First-principles data

otherwise clean Si0.25Ge0.75(001)-2×1, reaction H* + H* → H2(g) (recombinative desorption) at neighbouring atoms of two dimers in one row (Si-H and Si-H), 2.51 nm² cell | transition-state theory on RPBE//r²SCAN+rVV10 (remark: r2SCAN+rVV10 missed its lab check on barriers; one random arrangement of the alloy) | log10[k(300 °C)/s⁻¹] -2.4 | log10[k(400 °C)/s⁻¹] -0.1 | log10[k(500 °C)/s⁻¹] 1.6
bare W(110) slab, reaction [S]* + Zr(NMe2)4 → NMe2* + [S]Zr(NMe2)3* (Zr(NMe2)4 = tetrakis(dimethylamido)zirconium) at a full inhibitor layer of butanethiol (bound by BuSH → C4H9* + S* + ½ H2; 2.7 per nm²), A = 1.48 nm² per cell | optB88-vdW//r²SCAN+rVV10 (remark: not checked against measurements; from a constrained structure, not a true saddle) | ΔE‡ relative to the separated reactants -0.07 eV | surface reaction barrier starting from the adsorbed state 0.90 eV
amorphous SiO<sub>2</sub> (low density), reaction Si-O + HF → Si-F + H-O of one molecule with one Si-O bond, average of 3 typical bonds | rev-vdW-DF2 on r²SCAN+rVV10 geometries (remark: the same calculation in r2SCAN+rVV10 missed its lab check on reaction energies; the glass is a bond-switching model; at some sites the attacked bond doesn't fully break) | reaction energy ΔE referenced to the isolated molecule and the bare glass, negative if favorable 0.43 eV
wurtzite-structure ZnO alloyed with Mg at 25% cation-site occupancy, Mg atoms filling entire columns along c, σ = 0, Zn<sub>36</sub>Mg<sub>12</sub>O<sub>48</sub> supercell | DFT-LDA (remark: the same calculation in r2SCAN+rVV10 missed its lab check) | ε∞ (E ⊥ c) 4.20 | ε<sub>∞</sub>,∥ 4.29